First-principles data

Ag₂CuPd (space group Pmma) by r2SCAN meta-GGA -> electronic density of states at the Fermi level N(EF) 0.26 per eV per atom
ZnPd₃ (space group Pmmn) by r2SCAN meta-GGA -> electronic density of states at the Fermi level N(EF) 0.71 per eV per atom
Tl₃Cs₂Sb (space group C2/c) by r2SCAN meta-GGA -> electronic density of states at the Fermi level N(EF) 0.36 per eV per atom
AlZn₂PdSr (space group Imm2) by r2SCAN meta-GGA -> electronic density of states at the Fermi level N(EF) 0.49 per eV per atom
Co₃ScB₂ (space group P6/mmm) by r2SCAN meta-GGA -> electronic density of states at the Fermi level N(EF) 0.33 per eV per atom
PrHg (space group Pm-3m) by r2SCAN meta-GGA -> electronic density of states at the Fermi level N(EF) 1.01 per eV per atom
Cu₂RhTa (space group I-4m2) by r2SCAN meta-GGA -> electronic density of states at the Fermi level N(EF) 0.51 per eV per atom
GaPtSc₄O (space group Cmcm) by r2SCAN meta-GGA -> electronic density of states at the Fermi level N(EF) 0.59 per eV per atom
ScPd2Sb (space group Pmmn) by r2SCAN meta-GGA -> electronic density of states at the Fermi level N(EF) 0.12 per eV per atom
CaLa2Cu9 (space group R-3m) by r2SCAN meta-GGA -> electronic density of states at the Fermi level N(EF) 0.40 per eV per atom
NiCaP₂ (space group I-4m2) by r2SCAN meta-GGA -> electronic density of states at the Fermi level N(EF) 0.52 per eV per atom
Pt₄Pd₃Rh (space group Immm) by r2SCAN meta-GGA -> electronic density of states at the Fermi level N(EF) 1.18 per eV per atom